Crystal & Symmetry & Case & Theory & Remark & Net spin on the atom (in its Voronoi cell) [electrons] \\
\hline
α-quartz silicon(IV) oxide & P3$_2$21, trigonal & pair made of an interstitial H atom and a C atom occupying a Si lattice site, charge 0, spin 1/2, about C1 symmetry, nucleus: Si with 4 O at 1.60 to 1.61 Å, 2.93 Å from the atom with the most spin & PBEsol on HSE06 geometries & this charge is never the stable one & 0.017 \\
elemental silicon & - & interstitial H atom, charge 0, spin 1/2, about D3d symmetry, nucleus: Si with 4 Si at 2.36 Å, 6.64 Å from the atom with the most spin, mean of 2 alike & r²SCAN on HSE06 geometries & this charge is never the stable one; probably depends on the cell's size & 0.001 \\
monoclinic hafnium(IV) oxide & - & pair made of an interstitial H atom and a Ti atom occupying a Hf lattice site, charge 0, spin 1/2, about C1 symmetry, nucleus: Hf with 7 O at 2.04 to 2.24 Å, 3.51 Å from the atom with the most spin & PBEsol on HSE06 geometries & - & 0.004 \\
4H-carborundum & P6$_3$mc, hexagonal & pair made of an interstitial N atom and a F atom occupying a C lattice site, 4H polytype, charge +1, spin 1/2, on the hexagonal site of C, about Cs symmetry, nucleus: Si with 1 N at 1.78 Å and 3 C at 1.86 to 1.87 Å, 1.78 Å from the atom with the most spin & r²SCAN on HSE06 geometries & a lower, rearranged state exists & -0.002 \\
beta-trisilicon tetranitride & - & pair made of an interstitial H atom and Si on the N site, charge +1, spin 1/2, on the N site with 3 Si at a mean 1.74 Å, about Cs symmetry, nucleus: Si with 3 N at 1.72 to 1.75 Å and 1 Si at 2.19 Å, 2.19 Å from the atom with the most spin, mean of 2 alike & DD-PBE0 on HSE06 geometries & this charge is never the stable one & 0.032 \\
wurtzite ZnO & P63mc & Cu on Zn's site next to a vacancy of Zn, charge -1, spin 1, about Cs symmetry, nucleus: Cu with 4 O at 1.82 to 1.93 Å, part of the defect and with the most spin & DD-PBE0 on HSE06 geometries & - & 0.970 \\